a-SiO₂ surface at a coverage of 4.1 OH/nm², band of the O-H stretch of OH bonded to Si (2 modes per cell) at the reacting site before the step O-H* + Si(nPr)(OMe)3 → O-Si(OMe)3* + C3H8, simulation cell of 1.5 nm² / GGA-PBEsol (remark: one small patch, and a learned potential made the glass) / mean length of the stretching bonds: 0.970 Å